First-principles data

KLiSn4Br10 [I422, tetragonal] / optB88-vdW (remark: doubtful) / reciprocal of the direction-averaged inverse hole effective mass: 1.360 m0
Zr3Ru4Ge4 [Immm, orthorhombic] / PBEsol / mean density of states in a window of roughly ±0.4 eV centred on E_F: 0.685 states/eV per atom